DFT results

With r²SCAN+rVV10, we obtain for SnMoS4 (tin molybdenum sulfide) [Cm, monoclinic] an electronic density of states near the Fermi level (within about 0.2 eV) of 0.300 states/eV per atom. Calculations on In2O3 (indium oxide) [P6_3/mmc, hexagonal] (under 6 GPa) with LC-ωPBE+SOC yield a minimum optical phonon frequency ω_min at the Γ point (imaginary modes negative) of 71.69 cm^-1.